transition-state theory with Eckart tunneling on ωB97M-V//ωB97X-D3(BJ) predicts that the gas-phase reaction MoCp2 + C6H5OH → MoH(OC6H5)Cp2 (second reactant: a molecular model of a phenolic hydroxyl; surface modeled: an oxidised carbon mask, or a resist) (remark: not checked against measurements; needs a change of spin, so may be far slower; another path, which needs no crossing of spins, may set the rate) has a log₁₀ reaction probability per collision (100 °C, singlet surface, high-pressure limit) of -12.5, a log₁₀ reaction probability per collision (200 °C, singlet surface, high-pressure limit) of -11.4, a log₁₀ reaction probability per collision (300 °C, singlet surface, high-pressure limit) of -10.6 and a log₁₀ reaction probability per collision (400 °C, singlet surface, high-pressure limit) of -10.0.
transition-state theory with Eckart tunneling on ωB97M-V//ωB97X-D3(BJ) predicts that the gas-phase protolysis AlF2I + HI → AlFI2 + HF (remark: this method missed its lab check on rates) has a log10 of the per-collision reaction probability at 100 °C in the high-pressure limit of -5.3, a log10 of the per-collision reaction probability at 200 °C in the high-pressure limit of -4.5, a log10 of the per-collision reaction probability at 300 °C in the high-pressure limit of -4.2 and a log10 of the per-collision reaction probability at 400 °C in the high-pressure limit of -4.1.
transition-state theory with Eckart tunneling on ωB97M-V//ωB97X-D3(BJ) predicts that the vapor-phase ligand metathesis of WO(CH3)3Cl with Al(CH3)3 giving WO(CH3)4 and Al(CH3)2Cl (remark: not checked against measurements; overstated, as the saddle lies below the reactants) has a log10 of the per-collision reaction probability at 100 °C in the high-pressure limit of -1.4, a log10 of the per-collision reaction probability at 200 °C in the high-pressure limit of -2.6, a log10 of the per-collision reaction probability at 300 °C in the high-pressure limit of -3.4 and a log10 of the per-collision reaction probability at 400 °C in the high-pressure limit of -3.9.
transition-state theory with Eckart tunneling on ωB97M-V//ωB97X-D3(BJ) predicts that the isolated-molecule (gas-phase) reaction Al(CH3CH(CH3)O)(CH3)2 + CH3OH → Al(CH3O)(CH3)2 + CH3CH(CH3)OH (remark: this method missed its lab check on rates; overstated, as the saddle lies below the reactants) has a log10 of the per-collision reaction probability at 100 °C in the high-pressure limit of -0.3, a log10 of the per-collision reaction probability at 200 °C in the high-pressure limit of -0.3, a log10 of the per-collision reaction probability at 300 °C in the high-pressure limit of -0.8 and a log10 of the per-collision reaction probability at 400 °C in the high-pressure limit of -1.4.